At the r2SCAN meta-GGA level, the Nb-W compound Nb8W (space group I4/mmm) shows a formation energy of -0.01 eV/atom.

According to r2SCAN meta-GGA, the (110) facet of calcium tin selenide CaSnSe2 (space group P4/mmm) has an ionization potential of 3.62 eV.

According to DFT (PBEsol), the zirconium copper antimonide Zr2CuSb3 (space group P-4m2) has a magnetic moment of 0.00 μB/atom.

At the r²SCAN+rVV10 level, InSbTe3 (space group Pnma) shows a magnetic moment of 0.00 μB/atom.